DFT results

formula	method	remark	result
InP (110)/CdSnAs2 (110) heterostructure	r²SCAN+rVV10 with dielectric-dependent hybrid r²SCAN band edges	not checked against measurements	VBO (InP relative to CdSnAs2) -0.54 eV; CBO (InP relative to CdSnAs2) 0.81 eV
CdZnTe2 (100) [zincblende (110)]/LaFeO3 (100) heterostructure	r²SCAN+rVV10 with HSE06 band edges	-	VBO (CdZnTe2 relative to LaFeO3) 1.87 eV; CBO (CdZnTe2 relative to LaFeO3) -0.26 eV
F-43m GaAs(111)A on F-43m GaP(111)B, fit 3	r²SCAN+rVV10 with dielectric-dependent hybrid r²SCAN band edges	not checked against measurements	VBO (GaAs relative to GaP) 0.49 eV; CBO (GaAs relative to GaP) -0.46 eV
ZnSnP2 (100)/BeTe (100) heterostructure, fit 2	r²SCAN+rVV10	not checked against measurements	VBO (ZnSnP2 relative to BeTe) 0.27 eV; CBO (ZnSnP2 relative to BeTe) -0.47 eV